DFT results

Crystal	Space group	Case	Theory	Remark	Result
BeGeN2	I-42d	Ge on N's site	r2SCAN with HSE06 band edges	-	acceptor ionization energy (0/−) 2.99 eV; (0/−) CTL below the CBM 1.47 eV
AgGaS4Si	I-4, tetragonal	Mg on the Ga site (MgGa)	r2SCAN with HSE06 band edges	further charges may be stable	acceptor ionization energy (0/−) 0.60 eV; (0/−) CTL below the CBM 2.96 eV
Na2CaZrSi2O7F2	P21/c	N on O's site, site 4e at 0.13 0.65 0.84	r2SCAN with HSE06 band edges	-	(+/0) CTL above the VBM 1.34 eV; donor ionization energy (+/0) 5.39 eV; acceptor ionization energy (0/−) 2.49 eV; (0/−) CTL below the CBM 4.24 eV
scheelite-type CaMoO4	I41/a	Ca on Mo's site	r2SCAN with HSE06 band edges	-	(4+/3+) CTL above the VBM 0.31 eV; (4+/3+) CTL below the CBM 4.58 eV; (3+/2+) CTL above the VBM 1.35 eV; (3+/2+) CTL below the CBM 3.53 eV; (2+/+) CTL above the VBM 1.62 eV; (2+/+) CTL below the CBM 3.26 eV
germanium (Ge)	-	K interstitial (K_{i})	HSE06	-	(+/0) CTL above the VBM 0.77 eV; donor ionization energy (+/0) 0.00 eV
Ca2Zr3O8	C2/m	interstitial Zr	r2SCAN with HSE06 band edges	further charges may be stable	(+/0) CTL above the VBM 4.57 eV; donor ionization energy (+/0) 0.83 eV
ZnWO4	P2/c	Al on Zn's site	r2SCAN with HSE06 band edges	further charges may be stable	(+/0) CTL above the VBM 3.91 eV; donor ionization energy (+/0) 0.47 eV
InO6Sr2Ta	C2/m, monoclinic	Ta monovacancy (VTa)	r2SCAN with HSE06 band edges	further charges may be stable	(3−/4−) CTL above the VBM 2.24 eV; (3−/4−) CTL below the CBM 3.49 eV; (4−/5−) CTL above the VBM 2.41 eV; (4−/5−) CTL below the CBM 3.31 eV